DFT results

compound & symmetry & system & theory & result & experiment \\
\hline
wurtzite gallium nitride & - & (0001) biaxial strain, ε = -1.5% & DFT (LDA) & theoretical band gap 2.21 eV & unstrained GaN (P63mc): band gap 3.4 eV (bulk) \\
TaGe & P6$_3$/mmc, no. 194 & - & MACE-MPA-0 (machine-learned potential) & mean atomic volume 21.8 Å3/atom & - \\
In$_2$AlP$_3$ & Imm2, no. 44 & - & HSE06@PBE & theoretical band gap 2.12 eV & - \\
NiAs-type SnCu & - & (0001) biaxial strain, ε = -2.4% & DFT (r2SCAN) & in-plane ρλ product 8.435 10⁻¹⁶ Ω m²; c-axis resistivity–mean free path product 10.59 10⁻¹⁶ Ω m²; energy difference ΔE with respect to the unstrained lattice 13.12 meV per atom; mean in-plane stress σ$_∥$ (positive = tensile) -4.591 GPa & - \\
PdAsS & P2$_1$3, no. 198 & with the lattice vectors of NiAsS & DFT (PBEsol) & density of states within about 0.4 eV of the Fermi energy 0.417 states/eV per atom & - \\
ScInGaN$_3$ & P3m1, no. 156 & - & DFT (PBEsol) & static dielectric constant κ 46.5 & - \\
La$_4$P$_3$Te & Pm-3m, no. 221 & - & DFT (PBEsol) & mean atomic volume 28.2 Å3/atom & - \\
beta-cristobalite silica & I-42d, no. 122 & +2% uniaxial deformation along [001] & Vashishta (force field) & energy difference ΔE with respect to the unstrained lattice 0.850 meV per atom; axial stress under uniaxial loading (tensile positive) 0.958 GPa & - \\
GaAlSb$_2$ & P-4m2, no. 115 & - & HSE06@PBE & theoretical band gap 0.99 eV & - \\
ZrTaAl$_2$ & P4/mmm, no. 123 & - & DFT (PBEsol) & density of states within about 0.2 eV of the Fermi energy 0.557 states/eV per atom; modulus of rigidity (Hill average) 64.92 GPa; Young's modulus (Voigt–Reuss–Hill average) 168.1 GPa; C$_{11}$ 251.2 GPa; C$_{12}$ 62.54 GPa; C$_{13}$ 103.9 GPa & - \\
zinc-blende GaAs & F-43m & +1.2% uniaxial strain along [110] & DFT (PBEsol) & ρ 5.184 g/cc; mean nearest-neighbour distance 2.464 Å; shortest As–X distance (X in the first shell) 2.464 Å; largest As–ligand distance in the first coordination shell 2.474 Å; average strain perpendicular to the loading direction -0.292 % & unstrained GaAs (F-43m): density 5.32 g/cm³ (semi-insulating) \\
face-centered cubic platinum & - & at a pressure of 5 GPa & DFT (PBEsol) & bulk resistivity at room temperature 7.5 uOhm cm & Pt (Fm-3m) at ambient pressure: resistivity 10.6 μΩ cm (wire) \\
hcp magnesium & P6$_3$/mmc, no. 194 & at a pressure of 0.5 GPa & PET-OMAD-S (machine-learned potential) & modulus of rigidity (Hill average) 20.45 GPa; Young's modulus (Voigt–Reuss–Hill average) 51.91 GPa; C$_{11}$ 65.96 GPa; C$_{12}$ 26.95 GPa; C$_{13}$ 20.06 GPa; C$_{33}$ 71.32 GPa & Mg (P63/mmc) at ambient pressure: Young's modulus 43.6 GPa, C12 25.7 GPa (single crystal); Mg (hcp, P63/mmc) at ambient pressure: shear modulus 17.3 GPa (polycrystal), C13 20.8 GPa (single crystal, 298 K); Mg (hexagonal, P63/mmc) at ambient pressure: C11 59.7 GPa (single crystal, 293 K, ultrasonic), C33 61.5 GPa (single crystal, 298 K) \\
InAlP$_2$ & P-4m2, no. 115 & +2.4% equibiaxial strain in (100), other strain components zero & GFN1-xTB (tight binding) & energy difference ΔE with respect to the unstrained lattice 12.89 meV per atom; mean in-plane stress σ$_∥$ (positive = tensile) 3.441 GPa & - \\
zinc-blende gallium antimonide & F-43m, no. 216 & (001) biaxial strain, ε = -1% & DFT (PBEsol) & ρ 5.646 g/cc; mean nearest-neighbour distance 2.635 Å; shortest Ga–X distance (X in the first shell) 2.635 Å; largest Ga–ligand distance in the first coordination shell 2.635 Å; strain component in the direction normal to (001) 0.828 % & unstrained GaSb (zincblende, F-43m): density 5610 kg/m³, or 5.61 g/cm³ (298 K) \\
2H-aluminum nitride & - & - & DFT (PBE) & effective mass of electrons 0.29 m_e & - \\